First-principles data

Calculations on a Ge dangling bond (backed by two O and one Ge) near the interface of GeO2 on Ge(001) (model 2) (1.1 Å into the amorphous GeO2 from interface 1, total charge 0, reaction: Ge• + HCl → Ge-Cl + H) with HSE06 (remark: one path at one site in one model; the released atom ends up bonded, not free; may include a change elsewhere in the stack; not checked against measurements) yield an apparent reaction barrier measured from the isolated neutral dangling bond and gaseous HCl of 0.75 eV.